polar Pca2_1 Hf0.5Zr0.5O2(001) slab between the (110) faces of two copper electrodes shorted together, 8 cation planes thick, ordered alloy, fcc Cu strained to fit the film, abrupt single-domain model, polarization counted from cubic fluorite, at the interface that the polarization points away from by r2SCAN+rVV10 (remark: not checked against measurements) → areal density of contacts from the film's Zr to the electrode's Cu 7.6 per nm², shortest length of contacts from the film's Zr to the electrode's Cu 2.90 Å, mean length of contacts from the film's Zr to the electrode's Cu 3.23 Å